Calculated properties

| Formula | Symmetry | System | measured | Method | Remark | Surface energy γ [J m-2] |
|---|---|---|---|---|---|---|
| BiAsSe | C2/m | (010) surface, ending in BiAsSe over BiAsSe | - | r²SCAN+rVV10 | - | 0.33 |
| Mo2Ga2C | P63/mmc, no. 194 | (10-12) slab, terminated by Mo over Ga | - | r2SCAN meta-GGA | - | 1.81 |
| LaY3Se6 | P21/m, no. 11 | (0 0 1) slab, terminated by half a layer of Y over Se | - | r²SCAN+rVV10 | - | 1.01 |
| hcp cobalt | P63/mmc, no. 194 | (10-10) slab, terminated by Co over Co | Co (β (HCP), P63/mmc): mean surface energy = 2.1 J/m² | r2SCAN meta-GGA | - | 2.37 |
| TbNiGa | Pnma, no. 62 | (0 0 1) slab, terminated by Ga over Ni | - | r2SCAN meta-GGA | - | 1.64 |
| Ruddlesden-Popper dicalcium manganate | I41/acd, no. 142 | (0 0 1) slab, terminated by O over Ca | - | r²SCAN+U | - | 0.88 |
| olivine Mn2GeS4 | - | (1 0 0) slab, terminated by Mn over 2 S | - | r2SCAN meta-GGA | - | 0.34 |
| C12H6Li2O4 (dilithium naphthalenedicarboxylate) | P21/c, no. 14 | (1 1 1) slab, terminated by O (out of HC3O) over 2 H, HC3 (out of HC3O) and H | - | r²SCAN+rVV10 | - | 0.31 |
| La2HfO5 | Pnma, no. 62 | (0 0 1) slab, terminated by O over La | - | r2SCAN meta-GGA | - | 1.18 |
| C2H10Ga2Ge4N2O12 | P-1 | (-111) surface, ending in Ga over O | - | r²SCAN+rVV10 | - | 0.85 |
| K3AuO | Pm-3m | (110) surface, ending in half a plane of K over KAuO | - | r²SCAN+rVV10 | The ionisation energy lies outside the usual range, so it may be wrong | 0.39 |
| Cr(BF4)2 | C2/c, no. 15 | (1 1 -1) slab, terminated by F over B | - | r²SCAN+U | - | 0.10 |